Calculated properties

LDA gives wurtzite GaN with Er on 4.17% of the cation sites (stress-free, one quasi-random Ga46Er2N48 cell, uniform polarization reversal through the layered hexagonal structure) (remark: not checked against measurements) a polarisation switching barrier of 448.9 meV per formula unit, an energy difference between the reversed and initial states at fixed dopant positions of 0.0 meV per formula unit and a P_s = ΔP/2 along the c axis of 133.8 μC/cm².

PBE0-D3(BJ)//ωB97X-D3(BJ) predicts that RhI3 → RhI2 + I (gas phase) (remark: not checked against measurements; includes a large, rough spin-orbit shift; a ground state's spin is unsure) has a 0 K bond dissociation energy of 1.55 eV.

rev-vdW-DF2 gives the band of the antisymmetric deformation of CH3 bonded to Ru and Si (mixed with the antisymmetric deformation of CH3 bonded to Si; the higher in wavenumber of 2 such; 2 modes per cell) at the reacting site before the step Cl* + SiMe3* → SiMe3Cl (earlier: SiMe3Cl dissociates at its bond to Cl) on bare (0001)-oriented Ru (1.0 nm² cell) (remark: not checked against measurements) an infrared intensity I_⊥ (per cell, field perpendicular to the surface plane) of 0.9 km/mol.

PBEsol on rescaled r2SCAN geometries gives a free-standing 1.24 nm thick (111) film of TiSi2 (space group Fddd) (with a the shortest axis and c the longest, 20 atomic layers, both faces Si-terminated and cut 0.28 Å above the next Si layer) (remark: this method missed its lab check on elements' work functions; partly reconstructed from the ideal cut) an electron work function of 4.97 eV.